| Formula | Case | Method | Remark | Result |
|---|---|---|---|---|
| α-cristobalite SiO2(101) surface with 4.9 single silanol groups/nm² | reaction O-Si(SiCl3)Cl2* + Me2NNH2 → O-Si(SiCl3)Cl(NHNMe2)* + HCl (co-reactant's ligand exchange; following O-H* + Si2Cl6 → O-Si(SiCl3)Cl2* + HCl; the grafted Si is bonded to one O of the surface; SiCl3 = trichlorosilyl), 1.63 nm² cell | r2SCAN+rVV10 | - | ZPE correction to E_ads (before reaction) 0.08 eV; zero-point energy correction to the reaction energy (separated reactants to separated products) -0.09 eV |
| AlN(10-10), with one NH2 on each top Al and one H on each top N | reaction N-AlEt2* + NH2 → N-AlEt(CH2CH2)* + NH3 (hydrogen abstraction by a radical; following N-H* + AlEt3 → N-AlEt2* + C2H6; the grafted Al is bonded to one N and one NH2 of the surface), 0.93 nm² cell | r2SCAN+rVV10 | no other adsorption site was searched | ZPE correction to E_ads (before reaction) 0.08 eV |
| clean Ge(001)-2×1 | reaction PCl3(g) → PCl2* + Cl* (dissociative adsorption; the two halves go to facing atoms of two dimer rows) at whichever two nearby dimer atoms give the lowest path (bare Ge and bare Ge), 2.56 nm² cell | r2SCAN+rVV10 | - | ΔZPE_ads before reaction 0.03 eV; ZPE correction to the reaction energy, separated reactants → product 0.02 eV |
| NH-terminated TiN(111) with NH at every N site of the next layer | reaction N-H* + SiH2(NEt2)2 → N-SiH2(NEt2)* + HNEt2 (first ligand exchange), 0.93 nm² cell | r2SCAN+rVV10 | - | ΔZPE_ads before reaction 0.01 eV; zero-point energy correction to the reaction energy from the separated reactants to the separated products 0.06 eV |
| sixfold-coordinated site on GaF3(01-12) | ligand transfer F* + SiCl2(CH3)2 → Cl* + SiFCl(CH3)2, which hands Cl to a top Ga atom (originally bonded to 6 F), 2.01 nm² cell | r2SCAN+rVV10 | - | zero-point energy correction to the pre-reaction adsorption energy 0.04 eV; zero-point energy correction to the reaction energy, from separated reactants to separated products 0.00 eV |
| (100) surface of LiF | ligand transfer F* + SiBr4 → Br* + SiFBr3, which hands Br to a top Li atom (originally bonded to 5 F), 1.18 nm² cell | r2SCAN+rVV10 | - | zero-point energy correction to the pre-reaction adsorption energy 0 eV; zero-point energy correction to the reaction energy, from separated reactants to separated products 0.01 eV |
| pristine GaAs(110) | etch step *GaBr + HBr(g) → *GaBr-Br + H (on 1 As), where Br is shared with Ga (HBr splitting its H-Br bond; once the site has reacted with 1 HBr), 1.35 nm² cell | r2SCAN+rVV10 | - | ZPE correction to E_ads (before reaction) 0.02 eV; zero-point energy correction to the reaction energy relative to the separated reactants 0.07 eV |